DFT results

At the rev-vdW-DF2 level, the surface reaction Al(CH3CH(CH2)CH3)2(ads) + ScI3(ads) → Al(CH3CH(CH2)CH3)2I(ads) + ScI2(ads) on Al/Sc-terminated Al3Sc(111) (remark: close to its periodic image, so may depend on the cell's size) shows a d_TS(Sc-I), breaking bond of 6.18 Å, a transition-state Al–I distance for the bond being formed of 3.05 Å, a magnitude of the imaginary frequency at the transition state in the rigid-slab approximation of 85 cm^-1 and a ΔE_ZPE‡ for the forward reaction of -0.01 eV.